Computed values

The Zr(Al)-Zn(Al) associate in sapphire (Al2O3) (charge -1, spin 1/2, about C1 symmetry, nucleus: O with 3 Al at 1.82 to 1.94 Å and 1 Zr at 2.09 Å, 2.09 Å from the atom with the most spin) was studied in hybrid DFT (HSE06), where its oxygen-17 hyperfine interaction tensor eigenvalue closest to zero equals 6.48 MHz, its ¹⁷O HFC principal value Aii (second largest in magnitude) equals 6.84 MHz, its principal component of A(¹⁷O) with the largest absolute value equals -8.59 MHz and its core correction A1c to the ¹⁷O Fermi-contact hyperfine coupling equals 2.57 MHz.
Ta on Hf's site next to interstitial H in HfZrO4 (Pc) (polar orthorhombic phase, Hf and Zr in alternate (001) planes, charge -1, spin 1/2, about C1 symmetry, nucleus: O with 2 Zr at 2.05 to 2.16 Å, 1 Hf at 2.06 Å and 1 Ta at 2.75 Å, 2.75 Å from the atom with the most spin) was studied in hybrid DFT (HSE06), where its oxygen-17 hyperfine interaction tensor eigenvalue closest to zero equals -9.23 MHz, its ¹⁷O HFC principal value Aii (second largest in magnitude) equals -9.26 MHz, its principal component of A(¹⁷O) with the largest absolute value equals -11.8 MHz and its core correction A1c to the ¹⁷O Fermi-contact hyperfine coupling equals 0.20 MHz.
Within hybrid DFT (HSE06), the O(i)-Sn(Ga) associate in β-Ga2O3 (C2/m) (charge 0, spin 1/2, on the Ga site with 6 O at a mean 2.00 Å, about C1 symmetry, nucleus: O with 2 Ga at 1.86 to 1.91 Å, 1 Sn at 2.05 Å and 1 O at 2.11 Å, 2.11 Å from the atom with the most spin) (remark: this charge is never the stable one) is found to have an oxygen-17 hyperfine interaction tensor eigenvalue closest to zero of -5.01 MHz, a ¹⁷O HFC principal value Aii (second largest in magnitude) of -5.32 MHz, a principal component of A(¹⁷O) with the largest absolute value of -121 MHz and a core correction A1c to the ¹⁷O Fermi-contact hyperfine coupling of 32.6 MHz.
Within hybrid DFT (HSE06), Mg on Ti's site next to interstitial H in tetragonal SrTiO3 (I4/mcm) (charge 0, spin 1/2, about C1 symmetry, nucleus: O with 1 H at 1.82 Å, 1 Ti at 1.86 Å, 1 Mg at 2.07 Å and 3 Sr at 2.71 to 2.92 Å, 2.76 Å from the atom with the most spin) (remark: this charge is never the stable one; some of the distortion may be the host's own) is found to have an oxygen-17 hyperfine interaction tensor eigenvalue closest to zero of -2.03 MHz, a ¹⁷O HFC principal value Aii (second largest in magnitude) of -2.22 MHz, a principal component of A(¹⁷O) with the largest absolute value of -27.5 MHz and a core correction A1c to the ¹⁷O Fermi-contact hyperfine coupling of 7.19 MHz.
Within hybrid DFT (HSE06), the Y(Zr)-La(Zr) associate in m-O2Zr (charge -1, spin 1/2, about C1 symmetry, nucleus: O with 1 Zr at 2.08 Å, 1 O at 2.14 Å, 1 Y at 2.17 Å and 1 La at 2.31 Å, with the most spin) (remark: this charge is never the stable one) is found to have an oxygen-17 hyperfine interaction tensor eigenvalue closest to zero of 32.8 MHz, a ¹⁷O HFC principal value Aii (second largest in magnitude) of 34.0 MHz, a principal component of A(¹⁷O) with the largest absolute value of -230 MHz and a core correction A1c to the ¹⁷O Fermi-contact hyperfine coupling of 75.7 MHz.
Within hybrid DFT (HSE06), the O(i)-Sn(Hf) associate in monoclinic HfO2 (P2_1/c) (charge -1, spin 1/2, about C1 symmetry, nucleus: O with 1 O at 2.04 Å and 3 Hf at 2.08 to 2.20 Å, 2.04 Å from the atom with the most spin) (remark: this charge is never the stable one) is found to have an oxygen-17 hyperfine interaction tensor eigenvalue closest to zero of 10.3 MHz, a ¹⁷O HFC principal value Aii (second largest in magnitude) of 10.9 MHz, a principal component of A(¹⁷O) with the largest absolute value of -181 MHz and a core correction A1c to the ¹⁷O Fermi-contact hyperfine coupling of 55.3 MHz.
The Al(Si)-Al(Si) associate in hafnon (HfO4Si) (charge -1, spin 1/2, about Cs symmetry, nucleus: O with 1 Al at 1.81 Å and 2 Hf at 2.19 to 2.33 Å, with the most spin) was studied in hybrid DFT (HSE06) (remark: this charge is never the stable one), where its oxygen-17 hyperfine interaction tensor eigenvalue closest to zero equals 73.9 MHz, its ¹⁷O HFC principal value Aii (second largest in magnitude) equals 75.9 MHz, its principal component of A(¹⁷O) with the largest absolute value equals -289 MHz and its core correction A1c to the ¹⁷O Fermi-contact hyperfine coupling equals 102 MHz.
F on O's site next to interstitial H in ZrSiO4 (I41/amd) (charge +1, spin 1/2, about C1 symmetry, nucleus: O with 1 Si at 1.61 Å and 2 Zr at 2.21 to 2.23 Å, 2.21 Å from the atom with the most spin) was studied in hybrid DFT (HSE06) (remark: this charge is never the stable one), where its oxygen-17 hyperfine interaction tensor eigenvalue closest to zero equals -1.30 MHz, its ¹⁷O HFC principal value Aii (second largest in magnitude) equals 4.45 MHz, its principal component of A(¹⁷O) with the largest absolute value equals 4.89 MHz and its core correction A1c to the ¹⁷O Fermi-contact hyperfine coupling equals 0.78 MHz.
The Ti(Mg)-F(O) associate in periclase (MgO) (charge +1, spin 1, about C4v symmetry, nucleus: O with 6 Mg at 2.09 to 2.11 Å, 4.69 Å from the atom with the most spin, mean of 4 alike) was studied in hybrid DFT (HSE06), where its oxygen-17 hyperfine interaction tensor eigenvalue closest to zero equals -0.13 MHz, its ¹⁷O HFC principal value Aii (second largest in magnitude) equals -0.15 MHz, its principal component of A(¹⁷O) with the largest absolute value equals -0.51 MHz and its core correction A1c to the ¹⁷O Fermi-contact hyperfine coupling equals 0.02 MHz.
The Zn(In)-Si(In) associate in bixbyite In2O3 (Ia-3) (charge +1, spin 1/2, on the In site with 6 O at a mean 2.19 Å and the In site with 6 O at a mean 2.19 Å, about C1 symmetry, nucleus: O with 1 Si at 1.65 Å and 1 In at 2.33 Å, 2.23 Å from the atom with the most spin) was studied in hybrid DFT (HSE06) (remark: a lower, rearranged state exists), where its oxygen-17 hyperfine interaction tensor eigenvalue closest to zero equals 19.9 MHz, its ¹⁷O HFC principal value Aii (second largest in magnitude) equals 20.4 MHz, its principal component of A(¹⁷O) with the largest absolute value equals -186 MHz and its core correction A1c to the ¹⁷O Fermi-contact hyperfine coupling equals 58.7 MHz.
Within hybrid DFT (HSE06), the v(Y)-Ge(Y) associate in cubic O3Y2 (Ia-3) (charge -1, spin 1/2, on the Y site with 6 O at a mean 2.28 Å and the Y site with 6 O at a mean 2.28 Å, about C1 symmetry, nucleus: O with 2 Y at 2.21 to 2.22 Å, with the most spin) (remark: this charge is never the stable one) is found to have an oxygen-17 hyperfine interaction tensor eigenvalue closest to zero of 90.4 MHz, a ¹⁷O HFC principal value Aii (second largest in magnitude) of 93.2 MHz, a principal component of A(¹⁷O) with the largest absolute value of -294 MHz and a core correction A1c to the ¹⁷O Fermi-contact hyperfine coupling of 110 MHz.
Within hybrid DFT (HSE06), Li on Zn's site next to Li on Zn's site in InGaZnO4 (P2/m) (Ga and Zn ordered in rows, charge -1, spin 1/2, about Cs symmetry, nucleus: O with 1 Ga at 1.89 Å and 2 Li at 2.01 Å, with the most spin) is found to have an oxygen-17 hyperfine interaction tensor eigenvalue closest to zero of 83.3 MHz, a ¹⁷O HFC principal value Aii (second largest in magnitude) of 85.6 MHz, a principal component of A(¹⁷O) with the largest absolute value of -304 MHz and a core correction A1c to the ¹⁷O Fermi-contact hyperfine coupling of 110 MHz.